Calculated properties

r²SCAN+rVV10 run on α-cristobalite SiO2(101) with 4.9 single silanols per nm², loss peak (mostly the O-H stretch of weakly hydrogen-bonded OH bonded to Si; the lower in wavenumber of 2 such) in the infrared difference spectrum (after less before, reacting groups only, field normal to the surface, 20 cm-1 line width) of the step O-H* + SiMe3Cl → O-SiMe2Cl* + CH4, 1.6 nm² cell (remark: such values missed their lab check in r2SCAN+rVV10; the product may have lower forms) finished: wave number (harmonic) = 3692 cm-1